Calculated properties

Crystal  Space group  Case  Method  Result
Al5 Cu1 Ru4  P4/mmm  -3% [100] uniaxial strain  r²SCAN  density of states within about 0.2 eV of the Fermi level 0.550 states/eV per atom; energy relative to the unstrained cell 8.772 meV/atom; uniaxial stress, positive in tension -7.327 GPa
Os1 Si2 Zr2  C2/m  -  HSE03  density of states within about 0.2 eV of the Fermi level 0.288 states/eV per atom